LDA run on (010) GeS5Sc5 surface (space group C2/m), 7.8 Å thick layer finished: density of states N(E) averaged over approximately EF ± 0.2 eV = 0.321 states/eV per atom
r2SCAN run on B1 SY, substitutional tellurium impurity at the sulfur site (Te_S), 1 out of 16 finished: energy of substitution = 2.2 eV